First-principles data

Q: What does r²SCAN give for PtRh6Ni5 in Cmmm?
A: The mean Bader basin volume (Ni) is 10.5 Å³, the mean Bader basin volume (Rh) is 14.2 Å³ and the mean Bader basin volume (Pt) is 16.1 Å³.

Q: What does r²SCAN+rVV10 give for C18H10CuN4O4 in P-1?
A: The mean Bader basin volume (Cu) is 10.2 Å³, the mean Bader basin volume (C) is 9.2 Å³, the mean Bader basin volume (O) is 16.2 Å³, the mean Bader basin volume (N) is 14.4 Å³ and the mean Bader basin volume (H) is 6.0 Å³.

Task: estimate the r²SCAN result for AgRhBa2 in Amm2.
Answer: mean Bader basin volume (Ba) 30.7 Å³, mean Bader basin volume (Rh) 34.1 Å³ and mean Bader basin volume (Ag) 31.2 Å³

Q: What does r²SCAN+rVV10 give for Ni2PtBi6 in P-31m?
A: The mean Bader basin volume (Ni) is 14.6 Å³, the mean Bader basin volume (Pt) is 25.0 Å³ and the mean Bader basin volume (Bi) is 27.9 Å³.

Q: What does r²SCAN give for Rb3Cd2SbO6 in C2/m?
A: The mean Bader basin volume (Rb) is 21.6 Å³, the mean Bader basin volume (Cd) is 15.3 Å³, the mean Bader basin volume (Sb) is 9.6 Å³ and the mean Bader basin volume (O) is 14.0 Å³.

Task: estimate the r²SCAN result for NaCl-type YbAs.
Answer: mean Bader basin volume (Yb) 15.8 Å³ and mean Bader basin volume (As) 32.4 Å³

Q: What does r²SCAN give for Ni5VTi6 in P2/m?
A: The mean Bader basin volume (Ti) is 10.6 Å³, the mean Bader basin volume (V) is 14.7 Å³ and the mean Bader basin volume (Ni) is 17.3 Å³.

Q: What does r²SCAN+rVV10 give for PuSnOSe2 in P4/nmm?
A: The mean Bader basin volume (Pu) is 18.4 Å³, the mean Bader basin volume (Sn) is 20.6 Å³, the mean Bader basin volume (O) is 11.2 Å³ and the mean Bader basin volume (Se) is 29.8 Å³.

Task: estimate the r²SCAN result for La3Ge2Si2 in C2/m.
Answer: mean Bader basin volume (La) 23.9 Å³, mean Bader basin volume (Ge) 30.0 Å³ and mean Bader basin volume (Si) 21.8 Å³

Task: estimate the r²SCAN+rVV10 result for Tl2Sn3I8 in C2/m.
Answer: mean Bader basin volume (Tl) 34.2 Å³, mean Bader basin volume (Sn) 25.3 Å³ and mean Bader basin volume (I) 50.2 Å³

Task: estimate the r²SCAN+U+rVV10 result for Mn2AgK3Br9 in P-3m1.
Answer: mean Bader basin volume (K) 24.3 Å³, mean Bader basin volume (Ag) 17.3 Å³, mean Bader basin volume (Mn) 11.4 Å³ and mean Bader basin volume (Br) 36.9 Å³

Q: What does r²SCAN give for SnRh2Ti2 in P4/mbm?
A: The mean Bader basin volume (Ti) is 9.9 Å³, the mean Bader basin volume (Rh) is 20.1 Å³ and the mean Bader basin volume (Sn) is 21.6 Å³.

Task: estimate the r²SCAN result for Cr5Te2Se6 in C2/m.
Answer: mean Bader basin volume (Cr) 11.0 Å³, mean Bader basin volume (Te) 32.4 Å³ and mean Bader basin volume (Se) 27.4 Å³

Task: estimate the r²SCAN result for PtRhY2 in Fm-3m.
Answer: mean Bader basin volume (Y) 14.4 Å³, mean Bader basin volume (Rh) 25.3 Å³ and mean Bader basin volume (Pt) 27.9 Å³

Q: What does r²SCAN give for MgInGa2 in Pmmn?
A: The mean Bader basin volume (Mg) is 6.8 Å³, the mean Bader basin volume (In) is 24.9 Å³ and the mean Bader basin volume (Ga) is 25.0 Å³.

Task: estimate the r²SCAN result for BiBaTeO6 in P312.
Answer: mean Bader basin volume (Ba) 26.7 Å³, mean Bader basin volume (Bi) 16.4 Å³, mean Bader basin volume (Te) 8.8 Å³ and mean Bader basin volume (O) 16.9 Å³